{"compound": "K4NiP2S8", "space_group": "P-1", "method": "r2SCAN+rVV10 shifted to the HSE06 gap", "direct-transition absorption onset at α = 1 × 10⁴ cm⁻¹ [eV]": 3.13, "computed absorption onset relative to the band gap [eV]": 0.11, "direct-transition absorption onset at α = 10 × 10⁴ cm⁻¹ [eV]": 4.52, "α_direct at λ = 589 nm [per μm]": 0.00, "ideal solar cell efficiency for a 0.5 μm thick absorber with direct absorption only [%]": 2.0}